DFT results

According to PBEsol, the (100) surface of NbPd7 (I4/mmm) (7.8 Å film) has a surface energy per unit area of 2.1 J/m².
According to r2SCAN, a (001)-oriented Ti2Sn surface (No. 62) (17.1-Å-thick slab) has a surface energy per unit area of 1.8 J/m².
According to HSE06, the (110) surface of SrHN (I4mm) (13.2 Å film) has a surface energy per unit area of 0.2 J/m².
At the r2SCAN level, a (10-10)-oriented Ca3PdGa3Ge2 surface (No. 189) (17.9-Å-thick slab) shows a surface energy per unit area of 1.0 J/m².
At the r2SCAN+SOC level, a (001)-oriented SrMg2Pt surface (No. 63) (16.2-Å-thick slab) (remark: doubtful: it includes the strain energy of another functional's geometry) shows a surface energy per unit area of 0.8 J/m².
At the HSE06 level, a (11-20)-oriented WMoCrC3 surface (No. 156) (7.1-Å-thick slab) (remark: doubtful: it includes the strain energy of another functional's geometry) shows a surface energy per unit area of 3.7 J/m².
According to r2SCAN+rVV10, a (100)-oriented ScRhSi3 surface (No. 65) (7.8-Å-thick slab) (remark: doubtful: it includes the strain energy of another functional's geometry) has a surface energy per unit area of 1.7 J/m².
According to r2SCAN, a (010)-oriented Mg5SSe4 surface (No. 71) (8.1-Å-thick slab) has a surface energy per unit area of 0.4 J/m².
At the PET-OMat-S (machine-learned potential) level, a (11-20)-oriented Ru5Co3 surface (No. 156) (4.0-Å-thick slab) shows a surface energy per unit area of 2.8 J/m².
According to HSE06, a (001) slab of lisiguangite (CuPtBiS3) (12.5-Å-thick slab) has a surface energy per unit area of 0.2 J/m².
According to PBEsol, a (11-20)-oriented CsMnVCl6 surface (No. 149) (9.5-Å-thick slab) has a surface energy per unit area of 0.2 J/m².
At the HSE06 level, a (110)-oriented SrYAgSSe2 surface (No. 63) (11.8-Å-thick slab) shows a surface energy per unit area of 0.6 J/m².